Computed values

formula & space group & theory & colour CIELAB (L*) & colour CIELAB (a*) & colour CIELAB (b*) & colour CIELAB (C*) \\
\hline
ZnCoY$_2$ & P4/mmm & r2SCAN & 71 & 3 & 2 & 3 \\
PdIr$_3$Sc$_4$ & P4/mmm & r2SCAN & 77 & 4 & 23 & 23 \\
Ga$_2$InRhSc$_3$Ge$_2$ & Amm2 & r2SCAN & 75 & 1 & -4 & 4 \\
Ti6VIn & R-3m & r2SCAN & 76 & 0.00 & 1 & 1 \\
Y6Ir2Te3Se & C2/m & r2SCAN+rVV10 & 64 & -3 & -8 & 9 \\
La3AuIn3Ge2 & P-62m & r2SCAN & 79 & 2 & -2 & 3 \\
Al$_2$IrLa & Cmcm & r2SCAN & 76 & 2 & 4 & 5 \\
Y$_3$P$_2$S & Immm & r2SCAN & 57 & -2 & -5 & 6 \\
Pt$_4$TaZr & C2/m & r2SCAN & 73 & 0.00 & -4 & 4 \\
AgSc$_3$O & I4/mcm & r2SCAN & 73 & 4 & 1 & 4 \\
Zn$_2$Cu$_2$La$_3$As$_4$ & P$\bar{3}$m1 & r2SCAN & 69 & 1 & 0.00 & 1 \\
Hf2TiRh5 & Pbam & r2SCAN & 77 & 0.00 & 2 & 2 \\
SnSc$_2$YC & P4/mmm & r2SCAN & 72 & 0.00 & 3 & 3 \\
AgAu4Ga2 & C2/m & r2SCAN & 87 & 0.00 & 2 & 2 \\
Pb$_3$CuZr$_5$ & P6$_3$/mcm & r2SCAN & 75 & -2 & 2 & 3 \\
TiPd8Sb2 & C2/m & r2SCAN & 82 & 0.00 & 1 & 1 \\